1. Ga4Al3P7 (space group R3m): PET-MAD-S 1.6 (machine-learned potential) lowest optical-branch frequency at the BZ center (negative for an imaginary mode) 46.00 cm-1
2. As₂In₃P (space group Imm2): DFT-LDA lowest optical-branch frequency at the BZ center (negative for an imaginary mode) 52.47 cm-1
3. ordered AlP₀.₂₅As₀.₇₅ (space group Pmm2): DFT (PBEsol) lowest optical-branch frequency at the BZ center (negative for an imaginary mode) 84.15 cm-1
4. Al₆As₅P (space group Pm): GFN1-xTB (tight binding) lowest optical-branch frequency at the BZ center (negative for an imaginary mode) 44.56 cm-1
5. CoCu (space group P4/nmm): DFT (PBEsol) lowest optical-branch frequency at the BZ center (negative for an imaginary mode) 142.3 cm-1
6. Zn6S2Se3Te (space group P3m1): DFT (PBEsol) lowest optical-branch frequency at the BZ center (negative for an imaginary mode) 34.43 cm-1
7. AlInO₃ (space group P6₃/mmc): DFT (PBEsol) lowest optical-branch frequency at the BZ center (negative for an imaginary mode) 91.79 cm-1
8. In4Te2SeS (space group P3m1), -3% biaxial strain in the (0001) plane, other dimensions held: PBE+D3(BJ) lowest optical-branch frequency at the BZ center (negative for an imaginary mode) 20.75 cm-1